Computed values

AM05 predicts that Al3In2NAs4 (Imm2, No. 44) (remark: doubtful: it includes the strain energy of another functional's geometry) has an energy relative to the composition-weighted average of In5NAs4 and Al5NAs4 in their Imm2 forms of 56.62 meV per atom.